crystal	symmetry	system	theory	remark	result
BuSH adsorbed on bare RuAl(110)	-	coverage 1.00 per nm², intact	rev-vdW-DF2	at best metastable, as a reacted form is lower in r2SCAN+rVV10	shortest bond from adsorbate S to surface Ru 2.32 Å
silicon at the Σ7 (321)[-111] symmetric tilt grain boundary in fcc iridium	-	1 solute atom per 0.83 nm²	RPBE	only its sign in r2SCAN was checked against measurements	Rice-Wang change in the work of separation per solute atom (negative if embrittling) (solute at its most stable site on either fracture surface) -0.95 eV
a free-standing (001) film of 6 cation layers cut from monoclinic (P21/c) HfO2	-	with 2 × (O replaced by NH) on each face per 26 Å² cell	r²SCAN+rVV10	not checked against measurements	mean bond length in cation layer 1 (counted from the surface, mean of both faces) 2.073 Å; mean bond length in cation layer 2 (counted from the surface, mean of both faces) 2.130 Å; mean bond length in cation layer 3 (counted from the surface, mean of both faces) 2.123 Å
acetylacetone (enol) adsorbed on amorphous SiO2 with 4.1 OH per nm²	-	undissociated, 0.69 molecules/nm²	RPBE-D3//r²SCAN+rVV10	the same calculation in r2SCAN+rVV10 missed its lab check; one small patch, and a learned potential made the glass; the surface is metastable, as it has a lower form	adsorption energy (negative if bound) -1.06 eV
otherwise clean silicon(001)-2×1 with one phosphorus atom in the nearest like top site not bonded to the site	-	reaction PH2* → PH* + H* (decomposition of an adsorbed fragment; the group's H moves to a surface Si atom that is two bonds from its site, and its P atom bonds to a surface Si atom that is bonded to its site) at the two atoms of one dimer (Si-PH2 and Si-H), 2.36 nm² supercell	transition-state theory on rev-vdW-DF2//r²SCAN+rVV10	r2SCAN+rVV10 missed its lab check on barriers; a bare dimer is flat rather than buckled in some state; a structure isn't fully relaxed; its electronic state is in doubt	log10 of the rate constant of crossing the barrier in s⁻¹ (400 °C) 5.8; log10 of the rate constant of crossing the barrier in s⁻¹ (600 °C) 7.3; log10 of the rate constant of crossing the barrier in s⁻¹ (800 °C) 8.2; log10 of the rate constant of crossing the barrier in s⁻¹ (1000 °C) 8.9
[Cu(C3H2O4)(H2O)2]- in aqueous media	-	T-shaped, singlet, ligand bound by 1 carboxyl O; ligand, in any protonation state: malonate	B3LYP-D4/C-PCM with no outer waters	-	bond length from Cu to the ligand's carboxyl O 1.919 Å; shortest bond length from Cu to water 1.963 Å; longest bond length from Cu to water 2.362 Å
gas-phase dissociative ionization e⁻ + disilazane → SiH3NH⁺ (rearranged) + SiH3 + 2 e⁻	-	-	r²SCAN-D4//ωB97X-D3(BJ)	not checked against measurements	thermochemical threshold energy at 0 K 10.31 eV
zinc-blende InP	F-43m, #216	niobium dopant on an indium site (Nb_In), charge state 0, 2 unpaired spins, defect concentration 1e20 cm⁻³	HSE06 (partly with r²SCAN force constants) + T-matrix and Boltzmann transport	the same calculation in r2SCAN missed its lab check; leaves out scattering by the defect's spin or reorientation; from a small supercell, whose images affect the defect strongly	reduction of the lattice thermal conductivity at 300 K 38 %; added thermal resistivity at 300 K 8.6 m K/kW
neutral aqueous hydrolysis of Si(OH)F2–OSi(OH)3 (a cluster mimicking SiO2) at the Si–O bond	-	3 additional explicit water molecules, pure water, associative mechanism	PBE0-D3(BJ)/SMD//B3LYP-D4	this method missed its lab check	Gibbs energy barrier at 25 °C (largest rise from the reactants or any minimum reached first) 50.1 kJ/mol; log10 of the Eyring rate per bond in s⁻¹ (25 °C, in pure water) 4.0
the reaction Ru(Me-amd)* → Ru* + Me-amd* on Ru(10-15)	-	Me-amd: N,N'-dimethylacetamidinate	RPBE//rev-vdW-DF2	this method puts whole depositions too far uphill	reaction energy (each species adsorbed separately) -0.17 eV
polar orthorhombic Hf0.5Zr0.5O2 (space group 29) with cation-site Mn at 6.25% and compensating O vacancies on 3.12% of the O sublattice	-	mechanically free, single Hf15Zr15Mn2O62 SQS, monodomain, long axis as 1, polarization as 3, sign of P taken from the fluorite reference	r²SCAN	not checked against measurements	elastic constant C11 339 GPa; elastic constant C22 369 GPa; elastic constant C33 378 GPa; elastic constant C23 126 GPa; elastic constant C13 106 GPa; elastic constant C12 131 GPa
an isolated pair of neutral Ar and Pd atoms	-	lowest electronic state found, head-on collision, by centre-of-mass energy	scalar-relativistic ωB97M-V	not checked against measurements	distance of closest approach (at 1000 eV) 0.572 Å; distance of closest approach (at 3000 eV) 0.3899 Å